When Ti3TaMn4 (space group Pmmm) is calculated with vdW-DF3-opt1, the DOS near EF (about ±0.4 eV) is 1.084 states/eV per atom.

We ran DFT-PBEsol on Al4Zr2C5 (space group R-3m) ((10-10)-plane biaxial strain: -1.5%) and found that its DOS near EF (about ±0.4 eV) is 0.175 states/eV per atom, its strain energy is 7.073 meV/atom and its mean biaxial stress (tension positive) is -6.407 GPa.